Calculated properties

- the reaction Si2H6* + Cl* → SiH3SiH2* + HCl* on Ru(0001) precovered with 5.9 Cl per nm², 1.02 nm² cell: optB88-vdW//rev-vdW-DF2 (remark: the same calculation in rev-vdW-DF2 missed its lab check on clean surfaces' barriers; an adsorbate has partly split; the barrier may be too high, as the path starts above the reactants' lowest state; a lower path, on which other bonds change too, may exist; the barrier may be too low, as DFT didn't follow the whole path) ETS − E(separately adsorbed products) 1.33 eV
- Tl-doped Si3Ge (P-4m2, 1.5×10²¹ cm⁻³, 12.5% of Ge sites substituted), ordered alloy, neutral dopants in a periodic supercell, undoped r2SCAN lattice parameters, without SOC: TASK on r²SCAN geometries (remark: not checked against measurements) ΔE_VBM (doped minus undoped, host cores aligned) 0.371 eV, valence-band-edge spectral weight after doping 83 %, projection of the VBM state onto Tl 11 %, change in CBM energy due to doping, with the host atom cores as reference 0.051 eV, Bloch spectral weight of the CB edge 95 %, CBM weight on Tl 7.0 %
- PbF2 (bulk) [Fm-3m], etch reaction PbF2(s) + 2 HCl(g) → PbCl2(g) + 2 HF(g): rev-vdW-DF2//r²SCAN+rVV10 (remark: only r2SCAN+rVV10 has a lab check's verdict) overall ΔE per removed atom 1.51 eV
- ordered Hf0.5Zr0.5O2 [Pc, #7], substitutional Pt impurity at the Hf site, polar orthorhombic phase, Hf and Zr in alternate (001) planes, charge -3, spin 1/2, about C1 symmetry, nucleus: Zr with 7 O at 2.07 to 2.32 Å, 3.9 Å from the atom with the most spin: r²SCAN on HSE06 geometries (remark: not checked against measurements; this charge is never the stable one; the sign means little, as η is near 1) ⁹¹Zr nuclear quadrupole coupling constant (NQCC) 23.4 MHz
- dissociation step *CCHCHCHC → *CHCHCHC + *C on the (100) facet of Rh: RPBE//rev-vdW-DF2 (remark: not checked against measurements) reaction energy at infinite separation of the adsorbed species -0.29 eV
- 4H-silicon carbide [P6_3mc, #186], substitutional Ti impurity at the Si site adjacent to a substitutional Mg impurity at the Si site, 4H polytype, charge state -1, S = 1/2, both on quasi-cubic Si sites, approximately C1 symmetry: DD-PBE0 on HSE06 geometries total carbon spin population 0.87 electrons, total magnesium spin population 0.05 electrons, total silicon spin population 0.04 electrons, total titanium spin population 0.04 electrons
- In substituted at the Ta position in non-crystalline Ta50C25N25, site average: RPBE on r²SCAN geometries (remark: not checked against measurements; a learned potential made the glass) substitutional defect formation energy (bulk In and bulk Ta reservoirs) 3.21 eV
- In-Ga-Zn oxide (amorphous, 10:1:1 metal atomic ratio), 10 O atoms (those within 4 Å of the defect) at an O vacancy (charge 0; the missing O was bonded to 4 In; nearest metals In at 1.7 Å, In at 2.0 Å, In at 2.5 Å, In at 2.9 Å and Zn at 3.7 Å): r2SCAN meta-GGA (remark: not checked against measurements; a learned potential made the glass) initial-state contribution to the mean oxygen 1s binding-energy shift from the same atoms in the absence of the defect 0.04 eV
- ZrCl2* → ZrCl* + Cl* over the clean Al-terminated D023-ZrAl3(110) surface: rev-vdW-DF2 TS Zr···Cl distance (bond cleavage) 3.36 Å, magnitude of the TS imaginary frequency with the slab atoms held fixed 80 cm-1, q_ads(TS), net Bader charge -0.27 e, ZPVE correction to the forward barrier height -0.01 eV
- diamond cubic Si [Fd-3m], Bi on Si's site next to Bi on Si's site, charge 0, atom: Bi with 6 Si at 2.59 to 3.16 Å and 1 Bi at 3.19 Å, part of the defect: r²SCAN ΔSCF (remark: such values missed their lab check, which had only other elements; one k-point can split like atoms by about 0.3 eV; the frozen core may make Bi's shifts too large) Bi 4f core-level binding energy shift relative to substitutional Bi on the Si site in charge state +1 -0.92 eV, Bi 4f initial-state CLS vs. Bi_Si (q = +1) -0.70 eV, final-state component of the Bi 4f CLS (vs. Bi_Si with q = +1) -0.22 eV
- interstitial O near the interface of SiO2 on the polar faces of Al0.25Ga0.75N, 5.1 Å into the Al0.25Ga0.75N from interface 2, the N face, (000-1), of Al0.25Ga0.75N against SiO2, bonded to 2 Al + 2 Ga at charge +2, bonded to 3 Al at charge -2: HSE06 hybrid DFT (remark: one site in one model; includes a wider rearrangement of the stack; the defect moves or rebonds away from this site; this method missed its lab check) E(+1/0) − EV, with EV of amorphous SiO2 2.55 eV, depth of the (+1/0) defect level below the conduction band edge of amorphous SiO2 4.92 eV
- amorphous In-Ga-Zn oxide (In:Ga:Zn = 5:1:3), O atom (bonded to 1 In, 1 Ga and 1 Zn at 1.82 to 2.17 Å) (the higher in coupling of 2 such), defect-free, quenched sample 6: HSE06 on r²SCAN geometries (remark: such values missed their lab check; a learned potential made the glass) C_Q (e²qQ/h) of ¹⁷O 5.98 MHz
- monoclinic ZrO2 [P21/c], Ge on Zr's site next to interstitial O, charge +1, spin 1/2, about C1 symmetry, nucleus: Zr with 8 O at 2.05 to 2.84 Å, 2.84 Å from the atom with the most spin: HSE06 hybrid DFT (remark: the isotropic part is numerically unsure by about 3 MHz; the isotropic part lacks core polarization) ⁹¹Zr hyperfine interaction tensor eigenvalue closest to zero 3.25 MHz, ⁹¹Zr principal hyperfine coupling constant of intermediate magnitude 3.51 MHz, ⁹¹Zr hyperfine interaction tensor eigenvalue of greatest magnitude 3.95 MHz
- the aqueous equilibrium [Sn(C2H3N3)(H2O)3]²⁺ + C2H3N3 ⇌ [Sn(C2H3N3)2(H2O)3]²⁺, ligand, in any protonation state: 1,2,4-triazole: LC-ωPBE-D3(BJ)/SMD//B3LYP-D4 with no outer waters (remark: the same calculation in ωB97M-V/SMD missed its lab check; the method's mean absolute error on like measurements is 10.4 log units) log K for binding at 25 °C -0.7
- interstitial C near the interface of SiO2 on 4H-SiC(11-20), 1.3 Å into the amorphous SiO2 from interface 2, bonded to 1 C + 1 H + 1 O + 1 Si at charge +2, bonded to 1 O + 2 Si at charge -2: TASK (remark: one site in one model; one charge is only metastable; includes a wider rearrangement of the stack; the same calculation in HSE06 missed its lab check) -1/-2 trap level above the valence band edge of 4H-SiC 3.52 eV
- pristine Co(0001), surface Co atom (bonded to 9 Co, and to B of the adsorbate; level with the adsorbate-free surface's top heavy atom) beside the adsorbed product of the step BH3 → BH2* + H*, adsorption density 1.19 nm⁻²: RPBE ΔSCF on r²SCAN+rVV10 geometries (remark: its lab check passed, but had no case like this; the product may have lower forms; about the mean of a spin-split line) binding energy offset of the cobalt 2p3/2 photoemission peak from the substrate's own peak -0.08 eV